Computed values

According to DFT (PBEsol), CaMgTl<sub>2</sub>BrCl<sub>5</sub> [P1] (at p = 3 GPa) has a lowest zone-center optical phonon frequency (negative if imaginary) of 29.73 cm-1, a direction-averaged optical dielectric constant of 4.061 and a n<sub>∞</sub> (orientational average) of 2.015.
At the DFT (PBEsol) level, TiVTa<sub>2</sub>C<sub>4</sub> [P2/m] shows a lowest zone-center optical phonon frequency (negative if imaginary) of 113.4 cm-1, a total EPC strength λ of 0.673 and a mean free path l<sub>e</sub> of conduction electrons at 300 K of 3.966 nm.
At the MACE-MPA-0 (machine-learned potential) level, Sc<sub>3</sub>PdNi<sub>2</sub> [P4/mmm] shows a lowest zone-center optical phonon frequency (negative if imaginary) of 78.82 cm-1.
At the DFT (PBEsol) level, MgYAlGe<sub>2</sub> [P3m1] shows a lowest zone-center optical phonon frequency (negative if imaginary) of 115.0 cm-1.
At the DFT (PBEsol) level, Mg<sub>3</sub>ZnO<sub>4</sub> [Pmm2] shows a lowest zone-center optical phonon frequency (negative if imaginary) of 90.79 cm-1, a directionally averaged lattice thermal conductivity κ<sub>L</sub> at 300 K of 25.34 W m-1 K-1 and a direction-averaged lattice contribution to the thermal conductivity at 300 K with every element isotopically pure of 26.18 W m-1 K-1.
At the DFT (PBEsol) level, MgY<sub>2</sub>S<sub>3</sub> [P-3m1] shows a lowest zone-center optical phonon frequency (negative if imaginary) of 124.2 cm-1, a ρ<sub>ab</sub> (phonon-limited, 300 K) of 27.74 uOhm cm, a c-axis electron-phonon resistivity at 300 K of 258.9 uOhm cm, a total EPC strength λ of 0.454 and a mean free path l<sub>e</sub> of conduction electrons at 300 K of 7.439 nm.
According to HISS, YCu<sub>4</sub>Ag [F-43m] has a lowest zone-center optical phonon frequency (negative if imaginary) of 104.6 cm-1.
At the DFT (PBEsol) level, WCu5 [R32] shows a lowest zone-center optical phonon frequency (negative if imaginary) of 84.21 cm-1.
According to DFT (PBEsol), pyrite-type GeN<sub>2</sub> [Pa-3] (+1.5% biaxial strain parallel to (001)) has a lowest zone-center optical phonon frequency (negative if imaginary) of 208.6 cm-1, a direction-averaged optical dielectric constant of 7.724 and a n<sub>∞</sub> (orientational average) of 2.779.
At the DFT (LDA) level, AgAuO<sub>2</sub> [Pmmm] shows a lowest zone-center optical phonon frequency (negative if imaginary) of 73.58 cm-1.
At the DFT (LDA) level, InGeTe2 [R-3m] shows a lowest zone-center optical phonon frequency (negative if imaginary) of 64.04 cm-1.
At the DFT (PBEsol) level, Bi<sub>2</sub>S<sub>3</sub> [R-3c] shows a lowest zone-center optical phonon frequency (negative if imaginary) of 45.06 cm-1.
At the HSE06+D3 level, Y<sub>2</sub>SSe<sub>2</sub> [R-3m] (same cell size and shape as Bi<sub>2</sub>SSe<sub>2</sub>) shows a lowest zone-center optical phonon frequency (negative if imaginary) of 53.08 cm-1.
According to DFT (PBEsol), YScAu2Ge2 [P3m1] (+0.8% biaxial strain in the (0001) plane) has a lowest zone-center optical phonon frequency (negative if imaginary) of 69.76 cm-1.
According to PET-OMAD-S (machine-learned potential), Ga<sub>5</sub>PAsSb<sub>3</sub> [R3m] (+1.6% biaxial strain parallel to (10-10)) has a lowest zone-center optical phonon frequency (negative if imaginary) of 33.65 cm-1.
At the SevenNet-l3i5 (machine-learned potential) level, Co<sub>2</sub>In<sub>3</sub> [P-3m1] shows a lowest zone-center optical phonon frequency (negative if imaginary) of 88.62 cm-1.